DFT results

Formula & Case & Method & Si-N distance to the leaving ligand in the reactant [Å] & Total Wiberg-Mayer bond order to the leaving ligand & Relaxed force constant of the bond that breaks [N/m] & Bader charge on the leaving ligand in the reactant [e] & Electronic dissociation energy to unrelaxed fragments [kJ/mol] \\
\hline
gas-phase reaction Si(NHtBu)4 → Si(NHtBu)3 + NHtBu & - & PBE0-D3(BJ) & 1.717 & 0.83 & 415 & -0.79 & 450 \\
the gas-phase reaction SiMe3(NC4H8) → SiMe3 + NC4H8 & NC4H8: pyrrolidino & PBE0-D3(BJ) & 1.731 & 0.84 & 376 & -0.79 & 400 \\